When H-adsorbed Ru2Al3(110) surface in the Os2Al3 structure, 1 H atom per cell (lateral cell area of 155 Å²) is calculated with r²SCAN + Boltzmann transport (remark: this method missed its lab check on pure metals), the diffuseness 1 - p of electron scattering (share of drift momentum lost, 0 if specular) is 0.560, the added resistivity times thickness per surface of a thick film (averaged over current directions) is 28.55 μΩ cm nm, the added resistivity times thickness per surface of a thick film (current along [1-10]) is 19.68 μΩ cm nm, the added resistivity times thickness per surface of a thick film (current along [001]) is 37.41 μΩ cm nm, the diffuse-scattering cross-section per defect is 22.0 Å² and the rise in resistivity times thickness over the clean surface's, scaled to one defect per nm² is 11.22 μΩ cm nm.
We ran LAK + Boltzmann transport on bcc Mo(100) roughened by 0.5 monolayer of its own atoms on random lattice sites (sample-averaged (N = 2), 159 Å² surface area per cell) (remark: the same calculation in r2SCAN missed its lab check; the bare face reconstructs in this cell) and found that its diffuseness 1 - p of electron scattering (share of drift momentum lost, 0 if specular) is 0.808 and its added resistivity times thickness per surface of a thick film is 10.86 μΩ cm nm.
When C-adsorbed RhAl(110) surface in the CsCl structure, 1 C atom per cell (lateral cell area of 100 Å²) is calculated with PBEsol + Boltzmann transport (remark: the same calculation in r2SCAN missed its lab check on pure metals; a wider cell would probably scatter more), the diffuseness 1 - p of electron scattering (share of drift momentum lost, 0 if specular) is 0.464, the added resistivity times thickness per surface of a thick film (averaged over current directions) is 12.85 μΩ cm nm, the added resistivity times thickness per surface of a thick film (current along [001]) is 14.80 μΩ cm nm, the added resistivity times thickness per surface of a thick film (current along [1-10]) is 10.86 μΩ cm nm, the diffuse-scattering cross-section per defect is 36.3 Å² and the rise in resistivity times thickness over the clean surface's, scaled to one defect per nm² is 10.07 μΩ cm nm.
We ran r²SCAN + Boltzmann transport on fcc Al(111) roughened by a two-layer-high mound of about one monolayer of its own atoms (lateral cell area of 111 Å²) (remark: this method missed its lab check) and found that its diffuseness 1 - p of electron scattering (share of drift momentum lost, 0 if specular) is 1.002 and its added resistivity times thickness per surface of a thick film is 9.49 μΩ cm nm.
When Pd/Si-terminated Fe2P-type Pd2Si(0001) with a flat, clean surface (cut with its top layer 1.75 Å above the next (Pd/Si) layer, termination variant 1, primitive surface cell) is calculated with LAK + Boltzmann transport (remark: the same calculation in r2SCAN missed its lab check on pure metals), the diffuseness 1 - p of electron scattering (share of drift momentum lost, 0 if specular) is 0.055, the added resistivity times thickness per surface of a thick film is 2.63 μΩ cm nm, the diffuseness 1 - p of electron scattering (share of drift momentum lost, 0 if specular) (before relaxation) is 0.095 and the added resistivity times thickness per surface of a thick film (if it were fully diffuse) is 48.09 μΩ cm nm.
When Si-terminated fluorite NiSi2(111) with one adsorbed Ni atom per cell (cut with its top layer 0.78 Å above the next (Ni) layer, 151 Å² surface cell) is calculated with PBEsol + Boltzmann transport (remark: the same calculation in r2SCAN missed its lab check on pure metals), the diffuseness 1 - p of electron scattering (share of drift momentum lost, 0 if specular) is 0.539, the added resistivity times thickness per surface of a thick film is 15.27 μΩ cm nm, the diffuse-scattering cross-section per defect is 6.3 Å² and the rise in resistivity times thickness over the clean surface's, scaled to one defect per nm² is 1.77 μΩ cm nm.
We ran PBEsol + Boltzmann transport on Ni/Si-terminated L12 Ni3Si(100) with a flat, clean surface (primitive surface cell) (remark: the same calculation in r2SCAN missed its lab check on pure metals) and found that its diffuseness 1 - p of electron scattering (share of drift momentum lost, 0 if specular) is 0.014, its added resistivity times thickness per surface of a thick film is 0.51 μΩ cm nm, its diffuseness 1 - p of electron scattering (share of drift momentum lost, 0 if specular) (before relaxation) is 0.009 and its added resistivity times thickness per surface of a thick film (if it were fully diffuse) is 35.36 μΩ cm nm.
When Al-terminated D022 Al3Ta(001) with a flat, clean surface (primitive surface unit cell) is calculated with r²SCAN + Boltzmann transport (remark: this method missed its lab check on pure metals), the diffuseness 1 - p of electron scattering (share of drift momentum lost, 0 if specular) is 0.024, the added resistivity times thickness per surface of a thick film is 2.34 μΩ cm nm, the diffuseness 1 - p of electron scattering (share of drift momentum lost, 0 if specular) (before relaxation) is 0.023 and the added resistivity times thickness per surface of a thick film (if it were fully diffuse) is 99.00 μΩ cm nm.
We ran r²SCAN + Boltzmann transport on fcc copper (110) with a clean, smooth surface (lateral cell area of 108 Å²) (remark: this method missed its lab check) and found that its diffuseness 1 - p of electron scattering (share of drift momentum lost, 0 if specular) is 0.110, its added resistivity times thickness per surface of a thick film (averaged over current directions) is 1.45 μΩ cm nm, its added resistivity times thickness per surface of a thick film (current along [1-10]) is 0.42 μΩ cm nm, its added resistivity times thickness per surface of a thick film (current along [001]) is 2.47 μΩ cm nm, its diffuseness 1 - p of electron scattering (share of drift momentum lost, 0 if specular) (before relaxation) is 0.114 and its added resistivity times thickness per surface of a thick film (if it were fully diffuse) is 13.15 μΩ cm nm.
When bcc W(110) with 7.9 F atoms per nm², deposited at random and annealed (mean of 2 samples, 114 Å² surface cell) is calculated with LAK + Boltzmann transport (remark: the same calculation in r2SCAN missed its lab check), the diffuseness 1 - p of electron scattering (share of drift momentum lost, 0 if specular) is 0.456, the added resistivity times thickness per surface of a thick film (averaged over current directions) is 7.44 μΩ cm nm, the added resistivity times thickness per surface of a thick film (current along [001]) is 8.83 μΩ cm nm and the added resistivity times thickness per surface of a thick film (current along [1-10]) is 6.05 μΩ cm nm.
We ran PBEsol + Boltzmann transport on CsCl-structured NiAl(110) with a thin TaN capping layer made by melt-quenching (43×10¹⁸ atoms/m² layer, arithmetic mean of 2 samples, lateral supercell area 93 Å²) (remark: the same calculation in r2SCAN missed its lab check on pure metals; a learned potential made the layer) and found that its diffuseness 1 - p of electron scattering (share of drift momentum lost, 0 if specular) is 1.014, its added resistivity times thickness per surface of a thick film (averaged over current directions) is 13.96 μΩ cm nm, its added resistivity times thickness per surface of a thick film (current along [001]) is 9.76 μΩ cm nm and its added resistivity times thickness per surface of a thick film (current along [1-10]) is 18.19 μΩ cm nm.
When a (100)-oriented CsCl-type NiAl surface ending in a layer of Al and carrying one Ta adatom per simulation cell (lateral cell area of 131 Å²) is calculated with r²SCAN + Boltzmann transport (remark: this method missed its lab check on pure metals), the diffuseness 1 - p of electron scattering (share of drift momentum lost, 0 if specular) is 0.375, the added resistivity times thickness per surface of a thick film is 4.27 μΩ cm nm, the diffuse-scattering cross-section per defect is 46.3 Å² and the rise in resistivity times thickness over the clean surface's, scaled to one defect per nm² is 5.27 μΩ cm nm.
We ran LAK + Boltzmann transport on Al/Mo-terminated A15 Mo3Al(100) with a flat, clean surface (primitive surface unit cell) (remark: the same calculation in r2SCAN missed its lab check on pure metals) and found that its diffuseness 1 - p of electron scattering (share of drift momentum lost, 0 if specular) is 0.079, its added resistivity times thickness per surface of a thick film (averaged over current directions) is 2.71 μΩ cm nm, its added resistivity times thickness per surface of a thick film (current along the less resistive of two perpendicular surface axes) is 2.63 μΩ cm nm, its added resistivity times thickness per surface of a thick film (current along the more resistive of two perpendicular surface axes) is 2.78 μΩ cm nm, its diffuseness 1 - p of electron scattering (share of drift momentum lost, 0 if specular) (before relaxation) is 0.075 and its added resistivity times thickness per surface of a thick film (if it were fully diffuse) is 34.14 μΩ cm nm.
We ran r²SCAN + Boltzmann transport on Si-terminated C54 TiSi2(010) with one adsorbed F atom per cell (cut with its top layer 0.72 Å above the next (Ti) layer, 163 Å² surface cell, with a the shortest axis and c the longest) (remark: this method missed its lab check on pure metals; the bare face reconstructs in this cell) and found that its diffuseness 1 - p of electron scattering (share of drift momentum lost, 0 if specular) is 0.517, its added resistivity times thickness per surface of a thick film (averaged over current directions) is 10.00 μΩ cm nm, its added resistivity times thickness per surface of a thick film (current along [100]) is 6.95 μΩ cm nm, its added resistivity times thickness per surface of a thick film (current along [001]) is 13.15 μΩ cm nm, its diffuse-scattering cross-section per defect is 13.8 Å² and its rise in resistivity times thickness over the clean surface's, scaled to one defect per nm² is 2.68 μΩ cm nm.
We ran r²SCAN + Boltzmann transport on annealed F adlayer on MnP-type NiSi(010), randomly deposited, areal density 7.9 atoms/nm² (sample-averaged (N = 2), 114 Å² surface area per cell) (remark: this method missed its lab check on pure metals) and found that its diffuseness 1 - p of electron scattering (share of drift momentum lost, 0 if specular) is 0.783, its added resistivity times thickness per surface of a thick film (averaged over current directions) is 16.99 μΩ cm nm, its added resistivity times thickness per surface of a thick film (current along [100]) is 13.73 μΩ cm nm and its added resistivity times thickness per surface of a thick film (current along [001]) is 20.25 μΩ cm nm.
We ran PBEsol + Boltzmann transport on fcc rhodium (211) with a clean, smooth surface (primitive surface unit cell) (remark: the same calculation in r2SCAN missed its lab check) and found that its diffuseness 1 - p of electron scattering (share of drift momentum lost, 0 if specular) is 0.778, its added resistivity times thickness per surface of a thick film (averaged over current directions) is 4.62 μΩ cm nm, its added resistivity times thickness per surface of a thick film (current along [01-1]) is 3.95 μΩ cm nm, its added resistivity times thickness per surface of a thick film (current along [1-1-1]) is 5.28 μΩ cm nm, its diffuseness 1 - p of electron scattering (share of drift momentum lost, 0 if specular) (before relaxation) is 0.766 and its added resistivity times thickness per surface of a thick film (if it were fully diffuse) is 5.93 μΩ cm nm.
When hcp Ru(10-11) with one adsorbed H atom per cell (cut with its top layer 0.34 Å above the next, 105 Å² surface cell) is calculated with LAK + Boltzmann transport (remark: the same calculation in r2SCAN missed its lab check), the diffuseness 1 - p of electron scattering (share of drift momentum lost, 0 if specular) is 0.564, the added resistivity times thickness per surface of a thick film (averaged over current directions) is 5.07 μΩ cm nm, the added resistivity times thickness per surface of a thick film (current along [1-210]) is 4.46 μΩ cm nm, the added resistivity times thickness per surface of a thick film (current along [10-1-2]) is 5.67 μΩ cm nm, the diffuse-scattering cross-section per defect is 4.0 Å² and the rise in resistivity times thickness over the clean surface's, scaled to one defect per nm² is 0.36 μΩ cm nm.
We ran r²SCAN + Boltzmann transport on I4/mmm Pt2Si(112) with one adsorbed O atom per cell (137 Å² surface cell) (remark: this method missed its lab check on pure metals) and found that its diffuseness 1 - p of electron scattering (share of drift momentum lost, 0 if specular) is 0.805, its added resistivity times thickness per surface of a thick film (averaged over current directions) is 24.15 μΩ cm nm, its added resistivity times thickness per surface of a thick film (current along [11-1]) is 19.56 μΩ cm nm, its added resistivity times thickness per surface of a thick film (current along [1-10]) is 28.73 μΩ cm nm, its diffuse-scattering cross-section per defect is 2.3 Å² and its rise in resistivity times thickness over the clean surface's, scaled to one defect per nm² is 0.68 μΩ cm nm.
When fcc iridium (111) with a clean, smooth surface (lateral cell area of 102 Å²) is calculated with r²SCAN + Boltzmann transport (remark: this method missed its lab check), the diffuseness 1 - p of electron scattering (share of drift momentum lost, 0 if specular) is 0.506, the added resistivity times thickness per surface of a thick film is 2.97 μΩ cm nm, the diffuseness 1 - p of electron scattering (share of drift momentum lost, 0 if specular) (before relaxation) is 0.505 and the added resistivity times thickness per surface of a thick film (if it were fully diffuse) is 5.86 μΩ cm nm.
When L12 Al3Li(111) under a thin melt-quenched Al2O3 layer (layer of 50 atoms per nm², mean of 2 samples, 111 Å² surface cell) is calculated with PBEsol + Boltzmann transport (remark: the same calculation in r2SCAN missed its lab check on pure metals; a learned potential made the layer), the diffuseness 1 - p of electron scattering (share of drift momentum lost, 0 if specular) is 0.895 and the added resistivity times thickness per surface of a thick film is 12.66 μΩ cm nm.
When CsCl-type RhAl(110) under a thin melt-quenched Ru layer (layer of 32 atoms per nm², mean of 2 samples, 100 Å² surface cell) is calculated with r²SCAN + Boltzmann transport (remark: this method missed its lab check on pure metals; a learned potential made the layer; so thin a layer can crystallize, which makes the result depend on the cell; a wider cell would probably scatter more), the diffuseness 1 - p of electron scattering (share of drift momentum lost, 0 if specular) is 0.303, the added resistivity times thickness per surface of a thick film (averaged over current directions) is 8.57 μΩ cm nm, the added resistivity times thickness per surface of a thick film (current along [001]) is 7.11 μΩ cm nm and the added resistivity times thickness per surface of a thick film (current along [1-10]) is 10.18 μΩ cm nm.
When Cu3Au-type Al3Li(111) with one adsorbed nitrogen atom per surface cell (lateral cell area of 111 Å²) is calculated with r²SCAN + Boltzmann transport (remark: this method missed its lab check on pure metals), the diffuseness 1 - p of electron scattering (share of drift momentum lost, 0 if specular) is 0.744, the added resistivity times thickness per surface of a thick film is 10.77 μΩ cm nm, the diffuse-scattering cross-section per defect is 6.5 Å² and the rise in resistivity times thickness over the clean surface's, scaled to one defect per nm² is 0.94 μΩ cm nm.
We ran LAK + Boltzmann transport on hcp Ru(0001) substrate with a thin melt-and-quench RuO2 coating (41×10¹⁸ atoms/m² layer, arithmetic mean of 2 samples, lateral supercell area 101 Å²) (remark: the same calculation in r2SCAN missed its lab check; a learned potential made the layer) and found that its diffuseness 1 - p of electron scattering (share of drift momentum lost, 0 if specular) is 0.681 and its added resistivity times thickness per surface of a thick film is 4.88 μΩ cm nm.
When flat, uncovered (100) face of IrSi in the MnP structure, ending in a layer of Si atoms (terminated with the top layer 0.76 Å above the next ((Si)) layer, (1×1) surface cell) is calculated with LAK + Boltzmann transport (remark: the same calculation in r2SCAN missed its lab check on pure metals), the diffuseness 1 - p of electron scattering (share of drift momentum lost, 0 if specular) is 0.640, the added resistivity times thickness per surface of a thick film (averaged over current directions) is 14.03 μΩ cm nm, the added resistivity times thickness per surface of a thick film (current along [010]) is 1.50 μΩ cm nm, the added resistivity times thickness per surface of a thick film (current along [001]) is 26.48 μΩ cm nm, the diffuseness 1 - p of electron scattering (share of drift momentum lost, 0 if specular) (before relaxation) is 0.745 and the added resistivity times thickness per surface of a thick film (if it were fully diffuse) is 21.93 μΩ cm nm.